Computed values

DFT (r2SCAN) gives the (103) surface of MoCo3Al2 [P4/mmm] (ending in MoCo3Al2 over MoCo3Al2) an outer atoms move out from slab middle (Co) of 0.01 Å, an outer atoms move out from slab middle (Al) of 0.07 Å and an outer atoms move out from slab middle (Mo) of -0.21 Å. RPA+ on r2SCAN's orbitals predicts that diffusion of interstitial Co in bixbyite In2O3 (charge state +2, unpaired electrons: 3) (remark: this method missed its lab check) has a migration barrier (in all three dimensions) of 0.88 eV. r2SCAN+rVV10 with HSE06 band edges gives I replacing Se (ISe) in BiAgP2Se6 [R-3] (18f site at (0.0, 0.37, 0.63)) (remark: further charges may be stable) a transition level above valence band (+1/-1) of 1.07 eV and a transition level below conduction band (+1/-1) of 0.98 eV. DFT (r2SCAN) gives η-Fe3Nb3N(111) surface (3 Nb termination above FeN3) a work function of 3.76 eV. DFT (r2SCAN) gives a random alloy of ZrIr0.5Mn0.5Ge [Pnma] a mean sizes of spin moments in atomic spheres (Zr) of 0.11 μB and a mean sizes of spin moments in atomic spheres (Mn) of 3.40 μB. DFT (r2SCAN) predicts that the (11-20) surface of Sc3NiAl3Ge2 [P-62m] (ending in 2 Al over NiGe2) has a work function of 4.18 eV. DFT (r2SCAN) gives MgGe2O5(100) surface [C2/c] (O termination above O and MgGe2O, from the bulk band edges) an ionization energy of 7.53 eV. r2SCAN with HSE06 band edges gives a N interstitial (N_{i}) in AlLi3N2 [Ia-3] (in the growth environment that most promotes this defect) a formation energy with Fermi level in mid gap of 4.28 eV. r2SCAN+rVV10 predicts that CoBaSi [P4/nmm] has a calculated band gap of 0.00 eV. DFT (r2SCAN) predicts that In4Pd5Ba2(111) surface [Fmmm] (a half layer of Pd termination above Ba) has a surface energy of 0.80 J/m2. r2SCAN with HSE06 band edges predicts that an Y-on-Sr antisite defect (YSr) in Al4Y2Sr6O15 [C2] (2b position, fractional coordinates 0, 0.94, 0.5, optimal growth conditions for forming the defect) (remark: further charges may be stable) has a formation energy with Fermi level at valence band top (charge +1) of -3.78 eV and a formation energy with Fermi level at valence band top (charge -1) of 7.24 eV. DFT (r2SCAN) gives Co7Nb2(111) surface [Fmmm] (a half layer of Co termination above Nb) a work function of 3.80 eV.